Calculated properties

dissociation step *C2H5 → *CH3 + *CH2 on the (0001) facet of Ti5Si3 terminated by both Si and Ti; harmonic transition-state theory on r2SCAN+rVV10//rev-vdW-DF2 (remark: the same calculation in rev-vdW-DF2 missed its lab check on barriers; run without spin, with rev-vdW-DF2's change with spin added; the program warned about an electronic state); log10 of the forward rate constant in s⁻¹ at 200 °C: 1.4; log10 of the forward rate constant in s⁻¹ at 300 °C: 3.6; log10 of the forward rate constant in s⁻¹ at 400 °C: 5.2; log10 of the reverse rate coefficient in s⁻¹ per surface site at 300 °C, for unit coverages of the reacting species: -3.6
single Mo atom on S-deficient freestanding monolayer 1H-WS2, two neighbouring S atoms removed from the top surface, adatom arriving from the upper side, at its relaxed position, 79-atom periodic layer; HSE06+rVV10 on r2SCAN+rVV10 geometries; highest occupied level relative to vacuum on the atom side: -5.50 eV; LUMO energy relative to the vacuum level on the atom's side: -4.31 eV
the aqueous equilibrium [Ge(OH)5]⁻ + H4SiO4 ⇌ [Ge(H3SiO4)(OH)4]⁻ + H2O, ligand, in any protonation state: silicate; LC-ωPBE-D3(BJ)/SMD//B3LYP-D4 with no outer waters (remark: not checked against measurements, and ωB97M-V/SMD's mean absolute error on binding constants is 8.1 log units); decadic logarithm of Keq at 25 °C: 2.9
gas-phase dissociation GaH3(py)⁻ → GaH2(py)⁻ + H, py: pyridine; ωB97M-V//ωB97X-D3(BJ) (remark: not checked against measurements; a ground state's spin is unsure; spin-contaminated); ΔE of dissociation at 0 K: 3.43 eV
polar orthorhombic (Pca21) HfO2 with Te on 12.5% of the cation sites, stress-free, one quasi-random Hf28Te4O64 cell, single domain, axis 1 the long one and 3 along the polarization as counted from fluorite; LDA (remark: not checked against measurements); piezoelectric tensor element e31: -1.40 C m⁻²; piezoelectric tensor element e32: -1.17 C m⁻²; piezoelectric tensor element e15: -0.31 C m⁻²; piezoelectric tensor element e24: 0.57 C m⁻²
Mg2Pb (magnesium plumbide) [No. 62], after r2SCAN structural relaxation, unit cell with b < a < c; LAK; product of bulk resistivity and electron mean free path for current along a, with constant mean free path: 24.5 ×10⁻¹⁶ Ω m²; ρλ along the b axis at constant λ: 21.7 ×10⁻¹⁶ Ω m²; product of bulk resistivity and electron mean free path for current along c, with constant mean free path: 30.9 ×10⁻¹⁶ Ω m²; resistivity × mean free path (constant MFP, based on direction-averaged conductivity): 25.2 ×10⁻¹⁶ Ω m²
aqueous cleavage of the Si-N bond of Si(OSi(OH)3)(OH)2-NHSiH3 (a cluster model of nitride with silica on it) by water (helped by H3PO4), 3 additional explicit H₂O, etchant at 1 mol L⁻¹, associative reaction path; LC-ωPBE-D3(BJ)/SMD//B3LYP-D4 (remark: this method missed its lab check; ωB97M-V's Si-N barriers are far below those from measured etch rates); effective activation Gibbs energy at 25 °C (maximum rise above the lowest preceding minimum, reactants included): 40.2 kJ mol⁻¹; decadic logarithm of the Eyring–Polanyi rate per bond in s⁻¹ at 25 °C with etchant at 1 mol dm⁻³: 5.8
aqueous half-reaction [RuO2(OH)(H2O)2]⁺ + H2O + 2 e⁻ ⇌ [Ru(OH)5(H2O)]⁻; LC-ωPBE-D3(BJ)/SMD//B3LYP-D4 with no outer waters and a literature proton hydration energy (remark: the same calculation in ωB97M-V/SMD missed its lab check; the method's mean absolute error on like measurements is 0.44 V; a closed shell was kept, though an open one is lower); standard reduction potential vs. SHE: 1.12 V
decomposition step of surface-bound cyclic C(CHCH3)CHCHCHCH to cyclic C(CHCH2)CHCHCHCH plus adsorbed H on Rh(111); rev-vdW-DF2 (remark: not checked against measurements); reaction energy relative to isolated adsorbed species, without coadsorbate interactions: -0.15 eV
the gas-phase ion-pair formation e⁻ + SnMe2F2 → SnMeF2⁻ + CH3⁺ + e⁻; PBE0-D3(BJ)//ωB97X-D3(BJ) (remark: not checked against measurements); thermochemical reaction threshold ΔE(0 K): 10.09 eV
the gas-phase dissociative ionization e⁻ + SnMe(NMe2)2 → Sn(NMe2)2 + CH3⁺ + 2 e⁻; r2SCAN-D4//ωB97X-D3(BJ) (remark: not checked against measurements); thermochemical reaction threshold ΔE(0 K): 11.07 eV
reaction Ru(C6H6)(chd)* → Ru(chd)* + C6H6* on Ru(0001) precovered with 1.3 chd per nm², 1.59 nm² cell, chd: 1,3-cyclohexadiene; harmonic transition-state theory on optB88-vdW//rev-vdW-DF2 (remark: the same calculation in rev-vdW-DF2 missed its lab check on clean surfaces' barriers; the search may have missed a lower arrangement of the layer; the path may rise further; only an estimate, as no saddle converged; may be too fast, as any rise to the separated fragments isn't counted); log10 of the forward rate constant in s⁻¹ at 200 °C: 3.2; log10 of the forward rate constant in s⁻¹ at 300 °C: 4.9; log10 of the forward rate constant in s⁻¹ at 400 °C: 6.0
Cl⁺ fragment ion production via e⁻ + WHCl → WH + Cl⁺ + 2e⁻ in the gas phase; PBE0-D3(BJ)//ωB97X-D3(BJ) (remark: not checked against measurements); thermochemical reaction threshold ΔE(0 K): 17.29 eV
polar dissociation of an isolated MoOFCl molecule to MoFCl⁺ and O⁻ by electron impact; r2SCAN-D4//ωB97X-D3(BJ) (remark: not checked against measurements); thermochemical reaction threshold ΔE(0 K): 13.99 eV
wurtzite aluminum nitride, substitutional Ce impurity at the Al site, charge state +1, free-carrier scattering neglected, defect concentration 1 × 10²⁰ cm⁻³, directionally averaged; HSE06 (partly with r2SCAN force constants) + T-matrix and Boltzmann transport (remark: the same calculation in r2SCAN missed its lab check on dopants that give free carriers; the defect's scattering is probably a little low); κL (300 K, defect IFC perturbation only): 143 W m⁻¹ K⁻¹
a-Al2O3 slab with 7.2 surface OH per nm², reaction MoCl5 → MoCl4* + Cl* at a full inhibitor layer of benzotriazole (bound by benzotriazole + OH* → C6H4N3* + H2O; 3.6 per nm²), less one molecule per cell,, cell footprint 1.11 nm²; optB88-vdW//r2SCAN+rVV10 (remark: not checked against measurements; a product has no bond to the surface, and might desorb; one patch of a glass that a learned potential made; other bonds change too; the slab has a lower form); reaction energy from the separated reactants to the adsorbed products: -2.10 eV
gaseous TeI2⁻, doublet, anion of: tellurium diiodide; ωB97X-D3(BJ); ZPE: 0.020 eV
gas-phase reaction B(OiPr)3 + H2S → B(OiPr)2(SH) + iPrOH; PBE0-D3(BJ) (remark: not checked against measurements; the barrier from the reactants' complex may be much higher); one-step enthalpic barrier at 298 K, measured from the isolated reactants: 100.7 kJ mol⁻¹; activation entropy at 298 K and 1 bar for a single step, relative to separated reactants: -153 J/(mol K)
hydroxylated (-111) surface of monoclinic ZrO2, with 4.5 bridging OH groups per nm², reaction [C6H5N]H* + Ru(EtCp)2 → [C6H5N]Ru(EtCp)* + EtCpH (Ru(EtCp)2 = bis(ethylcyclopentadienyl)ruthenium) at a full inhibitor layer of aniline (bound by aniline + OH* → C6H6N* + H2O; 2.3 per nm²), less one molecule per cell,, 1.33 nm² surface unit cell, gas-phase pressure of 10 Pa; transition-state theory on HSE06-D3(BJ)//r2SCAN+rVV10 (remark: not checked against measurements; with estimated vibrations); log10(k/s⁻¹) from the adsorbed state at 250 °C: -18.5
non-crystalline In–Ga–Zn oxide with [In]:[Ga]:[Zn] = 1:1:4, In atom (bonded to 5 O; 2.86 Å from the defect) at interstitial H (charge -1; as a hydroxyl; nearest metals Zn at 2.2 Å, Zn at 2.4 Å, Zn at 2.4 Å, Ga at 2.6 Å and In at 2.9 Å); LAK on r2SCAN geometries (remark: such values missed their lab check, which had only other elements; a learned potential made the glass; it may ionize in a larger cell; metals trap two of the electrons, and in HSE06 such forms are almost never as stable as charge +1); ¹¹⁵In NQCC (C_Q): 318 MHz
amorphous SiO2 with 1.4 free OH per nm², one impact of a neutral 50 eV Ar atom, incident at 30° from the normal, on a line that passes 1.84 Å from O 1.0 Å below the top and 1.53 Å from O 2.8 Å below the top, slab at 0 K, depths below the host's highest atom, negative above it; r2SCAN molecular dynamics (remark: the slab is thin for this impact; one trajectory, not a mean; a learned potential made the glass); projectile depth in the 0.8 fs snapshot: -1.32 angstrom; projectile depth in the 5 fs snapshot: -0.76 angstrom; projectile depth in the 9.2 fs snapshot: -0.20 angstrom; projectile depth in the 13.4 fs snapshot: 0.37 angstrom; projectile depth in the 17.7 fs snapshot: 0.93 angstrom; projectile depth in the 22.1 fs snapshot: 1.49 angstrom
pair of neutral Ir and Bi atoms in vacuum, lowest unrestricted SCF solution located; scalar-relativistic r2SCAN (remark: spin-contaminated, so the true ground state's may differ); twice the total spin projection (2S_z) at 0.5 Å: 0.00
PdAl [No. 198], substitutional Pd on the Al sublattice paired with a single Al vacancy; r²SCAN (remark: not checked against measurements); pair binding energy (Al vacancy and Pd on Al's site, energy released on pairing): 0.29 eV
dissociation of adsorbed EtCpH into adsorbed EtCp and H on Ir(111), EtCpH: 1-ethylcyclopentadiene; r2SCAN+rVV10//rev-vdW-DF2 (remark: not checked against measurements); reaction energy relative to isolated adsorbed species, without coadsorbate interactions: -0.49 eV
the gas-phase ion-pair formation e⁻ + Si(O)H(OH) → Si(O)H⁺ (rearranged) + OH⁻ + e⁻; PBE0-D3(BJ)//ωB97X-D3(BJ) (remark: not checked against measurements); thermochemical reaction threshold ΔE(0 K): 10.03 eV
amorphous In-Zn oxide (In:Zn = 5:1), In atom (neighbours O at 2.04, 2.10, 2.17, 2.25, 2.25 and 2.34 Å; nearest metal Zn at 2.98 Å; 3.95 Å from the defect) at an O vacancy holding two H (charge +1; as two H on metals; the missing O was bonded to 4 In and 1 Zn; nearest metals Zn at 1.9 Å, In at 2.4 Å, In at 2.6 Å, In at 2.8 Å and In at 2.8 Å); HSE06 on r2SCAN geometries (remark: a learned potential made the glass; the structure isn't a minimum in HSE06; this form is never the stable one in HSE06); s-orbital spin population in the atom's PAW sphere: -0.001 electrons; p-electron spin moment of the atom within its PAW sphere: -0.001 electrons; local d spin magnetization in the PAW sphere: 0.000 electrons
initially bare anatase TiO2(101), after adsorbing 0.9 HCl per nm², reaction HCl(g) → HCl(surface, split or whole), 1.16 nm² cell; rev-vdW-DF2//r2SCAN+rVV10 (remark: not checked against measurements); mean differential reaction energy over the range from zero to this coverage: -0.90 eV
MoP (molybdenum phosphide) [No. 187], freestanding (0001) thin film (t = 0.8 nm), 5-atomic-layer slab, Mo termination on both surfaces, 300 K, current ∥ [11-20]; r²SCAN (remark: not checked against measurements; magnetic here, unlike the bulk, perhaps spuriously; functionals differ widely on its moments); width-normalised ballistic conductance for a chemical potential shift of -0.2 eV: 9.40 G₀/nm; width-normalised ballistic conductance for a chemical potential shift of -0.1 eV: 8.82 G₀/nm; width-normalised ballistic conductance for a chemical potential shift of +0.1 eV: 6.40 G₀/nm; width-normalised ballistic conductance for a chemical potential shift of +0.2 eV: 7.28 G₀/nm
interstitial H in amorphous Ga-Zn oxide (Ga:Zn = 1:2); r²SCAN (remark: a learned potential made the glass; not checked against measurements; the RPA puts such levels lower in energy); standard deviation of ε(+1/-1) across sites (hydride only for q = -1): 0.16 eV
Ta (tantalum) [No. 229], step running along the [001] direction on the (110) facet, obtained from the unreconstructed stepped (210) surface with single-layer steps and 7.0 Å terraces; PBEsol (remark: the same calculation in r2SCAN+rVV10 missed its lab check); ledge formation energy per edge repeat unit: 510 meV; step line energy: 155.4 meV/Å
amorphous InGaZnO4 quenched at 3 K/ps, O atom (bonded to 1 In, 1 Ga and 1 Zn; 3.17 Å from the defect) at an O vacancy holding one H (charge +1; as H on metal; the missing O was bonded to 2 In, 1 Ga and 1 Zn; nearest metals In at 2.1 Å, Zn at 2.2 Å, Ga at 2.2 Å, In at 2.8 Å and Ga at 3.3 Å); LAK on r2SCAN geometries (remark: such values missed their lab check; a learned potential made the glass; includes a lasting rearrangement of the glass); ¹⁷O quadrupolar coupling constant C_Q: 4.57 MHz
aqueous species MoO2(C6H4O2)(OH)(H2O)⁻, octahedral, singlet, ligand bound by 2 phenolic O; ligand, in any protonation state: catecholate; B3LYP-D4/C-PCM with 12 explicit outer waters; mean bond length from Mo to the ligand's phenolic O: 2.093 Å; ⟨r(Mo–O_oxo)⟩: 1.719 angstrom; average Mo–O distance to the hydroxo ligands: 1.898 angstrom; ⟨r(Mo–OH2)⟩: 2.444 angstrom; number of hydrogen bonds donated to outer-sphere water molecules: 3; nHB accepted from outer-shell waters: 6